Simulation summary

[DD-PBE0 on HSE06 geometries] InGaZnO₄ (P2/m, no. 10), Sn–Zn defect pair (Sn_In–Zn_Ga), ordered Ga and Zn rows, Q = +1, electron spin 1/2, site: In, coordination: 6 × O (d_avg = 2.19 Å), pseudo-Cs symmetry: summed spin population Σρ(Ga) = -0.01 electrons, summed spin population Σρ(In) = 0.00 electrons, summed spin population Σρ(O) = 1.00 electrons, summed spin population Σρ(Sn) = 0.00 electrons, summed spin population Σρ(Zn) = 0.01 electrons